1. Li4Sr3Si2N6 (C2/m), evaluated at temperature T = 300 K: r2SCAN upper cut-off frequency enclosing 50% of the integrated spectral thermal conductivity κ(ω) for 100 nm grains 92 cm-1, upper cut-off frequency enclosing 90% of the integrated spectral thermal conductivity κ(ω) for 100 nm grains 415 cm-1
2. AgFeCr4Se8 (F-43m), evaluated at temperature T = 300 K: r2SCAN upper cut-off frequency enclosing 50% of the integrated spectral thermal conductivity κ(ω) for 100 nm grains 49 cm-1, upper cut-off frequency enclosing 90% of the integrated spectral thermal conductivity κ(ω) for 100 nm grains 124 cm-1
3. Ti3Ni4Bi2Sb2 (I-42m), at 300 K: r2SCAN upper cut-off frequency enclosing 50% of the integrated spectral thermal conductivity κ(ω) for 100 nm grains 59 cm-1, upper cut-off frequency enclosing 90% of the integrated spectral thermal conductivity κ(ω) for 100 nm grains 137 cm-1
4. Hg2Sb2O7 (Fd-3m), evaluated at temperature T = 300 K: r2SCAN upper cut-off frequency enclosing 50% of the integrated spectral thermal conductivity κ(ω) for 100 nm grains 98 cm-1, upper cut-off frequency enclosing 90% of the integrated spectral thermal conductivity κ(ω) for 100 nm grains 306 cm-1
5. Na3BO3 (P2_1/c), evaluated at temperature T = 300 K: r2SCAN upper cut-off frequency enclosing 50% of the integrated spectral thermal conductivity κ(ω) for 100 nm grains 67 cm-1, upper cut-off frequency enclosing 90% of the integrated spectral thermal conductivity κ(ω) for 100 nm grains 219 cm-1
6. BaGa12O19 (P6_3mc), evaluated at temperature T = 300 K: r2SCAN upper cut-off frequency enclosing 50% of the integrated spectral thermal conductivity κ(ω) for 100 nm grains 93 cm-1, upper cut-off frequency enclosing 90% of the integrated spectral thermal conductivity κ(ω) for 100 nm grains 230 cm-1
7. monazite-type CaSeO4, evaluated at temperature T = 300 K: r2SCAN upper cut-off frequency enclosing 50% of the integrated spectral thermal conductivity κ(ω) for 100 nm grains 66 cm-1, upper cut-off frequency enclosing 90% of the integrated spectral thermal conductivity κ(ω) for 100 nm grains 233 cm-1
8. Y2Te2S (Ibam), evaluated at temperature T = 300 K: r2SCAN+rVV10 upper cut-off frequency enclosing 50% of the integrated spectral thermal conductivity κ(ω) for 100 nm grains 70 cm-1, upper cut-off frequency enclosing 90% of the integrated spectral thermal conductivity κ(ω) for 100 nm grains 223 cm-1
9. AgGeO(AsO4) (C2/c), at 300 K: r2SCAN upper cut-off frequency enclosing 50% of the integrated spectral thermal conductivity κ(ω) for 100 nm grains 89 cm-1, upper cut-off frequency enclosing 90% of the integrated spectral thermal conductivity κ(ω) for 100 nm grains 330 cm-1
10. Nd3AgSiS7 (P6_3), evaluated at temperature T = 300 K: r2SCAN upper cut-off frequency enclosing 50% of the integrated spectral thermal conductivity κ(ω) for 100 nm grains 50 cm-1, upper cut-off frequency enclosing 90% of the integrated spectral thermal conductivity κ(ω) for 100 nm grains 104 cm-1
11. Ba2HfZrO6 (Fm-3m), evaluated at temperature T = 600 K: r2SCAN upper cut-off frequency enclosing 50% of the integrated spectral thermal conductivity κ(ω) for 100 nm grains 129 cm-1, upper cut-off frequency enclosing 90% of the integrated spectral thermal conductivity κ(ω) for 100 nm grains 319 cm-1
12. Y3InO6 (Cmc2_1), evaluated at temperature T = 300 K: r2SCAN upper cut-off frequency enclosing 50% of the integrated spectral thermal conductivity κ(ω) for 100 nm grains 81 cm-1, upper cut-off frequency enclosing 90% of the integrated spectral thermal conductivity κ(ω) for 100 nm grains 251 cm-1
13. BiTeI (P3m1), evaluated at temperature T = 300 K: r2SCAN+rVV10 upper cut-off frequency enclosing 50% of the integrated spectral thermal conductivity κ(ω) for 100 nm grains 36 cm-1, upper cut-off frequency enclosing 90% of the integrated spectral thermal conductivity κ(ω) for 100 nm grains 111 cm-1
14. SnS (P2_12_12_1), evaluated at temperature T = 300 K: r2SCAN+rVV10 upper cut-off frequency enclosing 50% of the integrated spectral thermal conductivity κ(ω) for 100 nm grains 33 cm-1, upper cut-off frequency enclosing 90% of the integrated spectral thermal conductivity κ(ω) for 100 nm grains 101 cm-1
15. RuGa3 (P4_2/mnm), evaluated at temperature T = 600 K: r2SCAN upper cut-off frequency enclosing 50% of the integrated spectral thermal conductivity κ(ω) for 100 nm grains 67 cm-1, upper cut-off frequency enclosing 90% of the integrated spectral thermal conductivity κ(ω) for 100 nm grains 196 cm-1
16. Ba7Cr(BO3)6 (P-1), at 600 K: r2SCAN+U upper cut-off frequency enclosing 50% of the integrated spectral thermal conductivity κ(ω) for 100 nm grains 43 cm-1, upper cut-off frequency enclosing 90% of the integrated spectral thermal conductivity κ(ω) for 100 nm grains 162 cm-1
17. Ba3AlS4Cl (Pnma), at 300 K: r2SCAN+rVV10 upper cut-off frequency enclosing 50% of the integrated spectral thermal conductivity κ(ω) for 100 nm grains 37 cm-1, upper cut-off frequency enclosing 90% of the integrated spectral thermal conductivity κ(ω) for 100 nm grains 113 cm-1
18. Cd4BeSe5 (I-4), evaluated at temperature T = 300 K: r2SCAN+rVV10 upper cut-off frequency enclosing 50% of the integrated spectral thermal conductivity κ(ω) for 100 nm grains 32 cm-1, upper cut-off frequency enclosing 90% of the integrated spectral thermal conductivity κ(ω) for 100 nm grains 89 cm-1
19. Y2Si2O7 (Pnma), at 300 K: r2SCAN upper cut-off frequency enclosing 50% of the integrated spectral thermal conductivity κ(ω) for 100 nm grains 80 cm-1, upper cut-off frequency enclosing 90% of the integrated spectral thermal conductivity κ(ω) for 100 nm grains 192 cm-1
20. SbP5 (Cm), at 300 K: r2SCAN+rVV10 upper cut-off frequency enclosing 50% of the integrated spectral thermal conductivity κ(ω) for 100 nm grains 98 cm-1, upper cut-off frequency enclosing 90% of the integrated spectral thermal conductivity κ(ω) for 100 nm grains 224 cm-1
21. Mn2Ga2Se5 (P-3m1), evaluated at temperature T = 300 K: r2SCAN+rVV10 upper cut-off frequency enclosing 50% of the integrated spectral thermal conductivity κ(ω) for 100 nm grains 58 cm-1, upper cut-off frequency enclosing 90% of the integrated spectral thermal conductivity κ(ω) for 100 nm grains 108 cm-1
22. YCuS2 (P2/m), at 300 K: r2SCAN upper cut-off frequency enclosing 50% of the integrated spectral thermal conductivity κ(ω) for 100 nm grains 53 cm-1, upper cut-off frequency enclosing 90% of the integrated spectral thermal conductivity κ(ω) for 100 nm grains 148 cm-1
23. Sr6TeSe2S3 (C2/m), evaluated at temperature T = 300 K: r2SCAN+rVV10 upper cut-off frequency enclosing 50% of the integrated spectral thermal conductivity κ(ω) for 100 nm grains 62 cm-1, upper cut-off frequency enclosing 90% of the integrated spectral thermal conductivity κ(ω) for 100 nm grains 118 cm-1
24. Sr3Pt2O6 (C2/c), evaluated at temperature T = 600 K: r2SCAN upper cut-off frequency enclosing 50% of the integrated spectral thermal conductivity κ(ω) for 100 nm grains 64 cm-1, upper cut-off frequency enclosing 90% of the integrated spectral thermal conductivity κ(ω) for 100 nm grains 208 cm-1
25. CrW3S8 (P-6m2), at 600 K: r2SCAN+rVV10 upper cut-off frequency enclosing 50% of the integrated spectral thermal conductivity κ(ω) for 100 nm grains 113 cm-1, upper cut-off frequency enclosing 90% of the integrated spectral thermal conductivity κ(ω) for 100 nm grains 159 cm-1
26. CaC2O2N2 (R3c), evaluated at temperature T = 300 K: r2SCAN upper cut-off frequency enclosing 50% of the integrated spectral thermal conductivity κ(ω) for 100 nm grains 83 cm-1, upper cut-off frequency enclosing 90% of the integrated spectral thermal conductivity κ(ω) for 100 nm grains 323 cm-1
27. HoBi2O4I (P4/mmm), at 300 K: r2SCAN upper cut-off frequency enclosing 50% of the integrated spectral thermal conductivity κ(ω) for 100 nm grains 73 cm-1, upper cut-off frequency enclosing 90% of the integrated spectral thermal conductivity κ(ω) for 100 nm grains 306 cm-1
28. AgIn4AlTe8 (P-42m), evaluated at temperature T = 600 K: r2SCAN+rVV10 upper cut-off frequency enclosing 50% of the integrated spectral thermal conductivity κ(ω) for 100 nm grains 28 cm-1, upper cut-off frequency enclosing 90% of the integrated spectral thermal conductivity κ(ω) for 100 nm grains 56 cm-1
29. Cs3Er2Br9 (R-3c), evaluated at temperature T = 300 K: r2SCAN+rVV10 upper cut-off frequency enclosing 50% of the integrated spectral thermal conductivity κ(ω) for 100 nm grains 24 cm-1, upper cut-off frequency enclosing 90% of the integrated spectral thermal conductivity κ(ω) for 100 nm grains 144 cm-1
30. CaZrO3 (R3c), evaluated at temperature T = 300 K: r2SCAN upper cut-off frequency enclosing 50% of the integrated spectral thermal conductivity κ(ω) for 100 nm grains 106 cm-1, upper cut-off frequency enclosing 90% of the integrated spectral thermal conductivity κ(ω) for 100 nm grains 277 cm-1
31. SrCaSn2O6 (Pmc2_1), evaluated at temperature T = 300 K: r2SCAN upper cut-off frequency enclosing 50% of the integrated spectral thermal conductivity κ(ω) for 100 nm grains 81 cm-1, upper cut-off frequency enclosing 90% of the integrated spectral thermal conductivity κ(ω) for 100 nm grains 313 cm-1
32. NdZnSbO (P4/nmm), evaluated at temperature T = 600 K: r2SCAN upper cut-off frequency enclosing 50% of the integrated spectral thermal conductivity κ(ω) for 100 nm grains 65 cm-1, upper cut-off frequency enclosing 90% of the integrated spectral thermal conductivity κ(ω) for 100 nm grains 377 cm-1